{"compound": "K3SmP2O8", "space_group": "P21/m", "system": "oxygen vacancy, 2e site at (0.94, 0.25, 0.9), most favorable growth conditions for the defect", "method": "r2SCAN with HSE06 band edges", "remark": "further charges may be stable; By its imaginary polar vibration the perfect crystal would distort at 0 K, and these numbers are for the undistorted form", "formation energy with Fermi level in mid gap [eV]": 0.79}